* 2H-aluminium nitride, (10-10) slab, t<sub>film</sub> = 10.8 Å: SCAN (remark: doubtful: it includes the strain energy of another functional's geometry) γ<sub>surf</sub> 2.41 J m⁻²
* alpha-aluminum(III) oxide, (0001) slab, t<sub>film</sub> = 4.3 Å: SevenNet-l3i5 (machine-learned potential) γ<sub>surf</sub> 1.64 J m⁻²; vs experimental value: Al2O3 (R-3c): mean surface energy 1 J/m² (from equilibrium with liquid nickel, sessile drop)
* vacancy-ordered double perovskite rubidium hexachlorotellurate(IV) [Fm-3m], (111) slab, t<sub>film</sub> = 12.2 Å: LDA (remark: doubtful: it includes the strain energy of another functional's geometry) γ<sub>surf</sub> 0.14 J m⁻²
* trigonal lithium indium ditelluride (LiInTe<sub>2</sub>) [P3m1], (11-20) slab, t<sub>film</sub> = 9.0 Å: PBE+D3(BJ) (remark: doubtful: it includes the strain energy of another functional's geometry) γ<sub>surf</sub> 0.35 J m⁻²
* alpha-quartz beryllium difluoride [P3<sub>1</sub>21], (0001) slab, t<sub>film</sub> = 7.0 Å: r2SCAN γ<sub>surf</sub> 0.95 J m⁻²
* Ga2AlAs3 [Imm2], (010) surface, 12.1 Å film: PET-OMAD-S+D3(BJ) (machine-learned potential) γ<sub>surf</sub> 0.92 J m⁻²
* fluorite-type strontium dichloride, (111) slab, t<sub>film</sub> = 16.0 Å: PET-OMat-S (machine-learned potential) γ<sub>surf</sub> 0.17 J m⁻²
* Ba2CdAs2 [Cmc21], (100) surface, 9.1 Å film: PET-MAD-S 1.6 (machine-learned potential) γ<sub>surf</sub> 0.79 J m⁻²
* monoclinic tantalum(IV) telluride [C2/m], (010) slab, t<sub>film</sub> = 5.4 Å: PBEsol γ<sub>surf</sub> 0.67 J m⁻²
* trigonal CSi<sub>3</sub> [P3m1], (11-20) slab, t<sub>film</sub> = 8.4 Å: PBE (remark: doubtful: it includes the strain energy of another functional's geometry) γ<sub>surf</sub> 0.56 J m⁻²
* monoclinic YSc<sub>2</sub>N<sub>3</sub> [C2/m], (010) slab, t<sub>film</sub> = 9.9 Å: PBE γ<sub>surf</sub> 2.07 J m⁻²
* cubic trilithium antimonide, (110) slab, t<sub>film</sub> = 13.9 Å: TPSS (remark: doubtful: it includes the strain energy of another functional's geometry) γ<sub>surf</sub> 0.57 J m⁻²
* HfZrAs4 [Pmn21], (100) surface, 7.3 Å film: PBE (remark: doubtful: it includes the strain energy of another functional's geometry) γ<sub>surf</sub> 1.15 J m⁻²
* rhombohedral thallium bismuth diselenide (TlBiSe<sub>2</sub>) [R-3m], (11-20) slab, t<sub>film</sub> = 6.5 Å: PBE γ<sub>surf</sub> 0.46 J m⁻²
* orthorhombic titanium monosilicide (TiSi) [Cmmm], (100) slab, t<sub>film</sub> = 9.0 Å: r2SCAN+rVV10 (remark: doubtful: it includes the strain energy of another functional's geometry) γ<sub>surf</sub> 1.90 J m⁻²
* hexagonal close-packed zinc metal, (11-20) slab, t<sub>film</sub> = 9.2 Å: PBE γ<sub>surf</sub> 1.03 J m⁻²; vs experimental value: Zn (P63/mmc): mean surface energy 0.83 J/m² (solid-vapor, at the melting point)
* YAlSi [Cmcm], (110) surface, 3.7 Å film: PBEsol γ<sub>surf</sub> 1.56 J m⁻²
* manganese tungsten oxide (MnWO₄) [P2/c], (001) face, t_film = 5.0 Å: PBEsol γ<sub>surf</sub> 0.86 J m⁻²
* hcp aluminium, (11-20) slab, t<sub>film</sub> = 10.0 Å: PBEsol (remark: doubtful: it includes the strain energy of another functional's geometry) γ<sub>surf</sub> 1.11 J m⁻²; vs experimental value: Al (Fm-3m): mean surface energy 1.14 J/m² (at 23-32% of melting temperature, possibly oxidized surface, void annealing)
* monoclinic cobalt monogermanide, (100) slab, t<sub>film</sub> = 17.0 Å: PBE (remark: doubtful: it includes the strain energy of another functional's geometry) γ<sub>surf</sub> 1.68 J m⁻²
* orthorhombic ordered Sn<sub>0.5</sub>Ge<sub>0.5</sub>O<sub>2</sub> [Cmmm], (010) slab, t<sub>film</sub> = 9.8 Å: rigid-ion Morse (force field) γ<sub>surf</sub> 1.95 J m⁻²
* WC-type TaC [P-6m2], (11-20) surface, 9.1 Å film: PET-OMat-S (machine-learned potential) γ<sub>surf</sub> 2.33 J m⁻²; vs experimental value: TaC (phase not stated): mean surface energy 1.29 J/m² (1373 K)
* tetragonal Mn<sub>2</sub>CoNi [P4/mmm], (110) slab, t<sub>film</sub> = 6.1 Å: PBEsol γ<sub>surf</sub> 2.41 J m⁻²
* tetragonal ordered Sc<sub>0.5</sub>Al<sub>0.5</sub>N [I4<sub>1</sub>/amd], (001) slab, t<sub>film</sub> = 8.4 Å: PBEsol γ<sub>surf</sub> 1.55 J m⁻²
* rhombohedral ordered In<sub>0.5</sub>Ga<sub>0.5</sub>Bi [R-3m], (11-20) slab, t<sub>film</sub> = 4.3 Å: r2SCAN (remark: doubtful: it includes the strain energy of another functional's geometry) γ<sub>surf</sub> 0.34 J m⁻²
* trigonal ordered In<sub>0.5</sub>Ga<sub>0.5</sub>Sb [P3m1], (11-20) slab, t<sub>film</sub> = 4.5 Å: PET-OMAD-S (machine-learned potential) γ<sub>surf</sub> 0.38 J m⁻²
* zinc-blende boron monophosphide, (110) slab, t<sub>film</sub> = 6.4 Å: r2SCAN+D3(BJ) (remark: doubtful: it includes the strain energy of another functional's geometry) γ<sub>surf</sub> 2.33 J m⁻²
* orthorhombic FeNiB<sub>2</sub> [Pmn2<sub>1</sub>], (100) slab, t<sub>film</sub> = 9.2 Å: PET-OMat-S (machine-learned potential) γ<sub>surf</sub> 2.78 J m⁻²
* CdSnO3 [Pnma], (001) surface, 5.5 Å film: PBE (remark: doubtful: it includes the strain energy of another functional's geometry) γ<sub>surf</sub> 0.91 J m⁻²
* orthorhombic NbWMoC<sub>3</sub> [Amm2], (010) slab, t<sub>film</sub> = 8.9 Å: PBE γ<sub>surf</sub> 3.03 J m⁻²
* hcp cobalt metal [P6<sub>3</sub>/mmc], (0001) slab, t<sub>film</sub> = 18.1 Å: PBEsol (remark: doubtful: it includes the strain energy of another functional's geometry) γ<sub>surf</sub> 2.52 J m⁻²; vs experimental value: Co (β (HCP), P63/mmc): mean surface energy 2.1 J/m²
* hexagonal HfMoN<sub>2</sub> [P-6m2], (11-20) slab, t<sub>film</sub> = 7.3 Å: PBE (remark: doubtful: it includes the strain energy of another functional's geometry) γ<sub>surf</sub> 2.19 J m⁻²